Q: What does HSE06 give for a tungsten atom occupying a germanium lattice site in rutile GeO2 (q = +2)?
A: The W self-force constant along the softest principal axis is 29.9 eV/Å², the on-site IFC of W (intermediate axis) is 38.8 eV/Å² and the on-site spring constant k_max of tungsten in the direction of greatest stiffness is 53.1 eV/Å².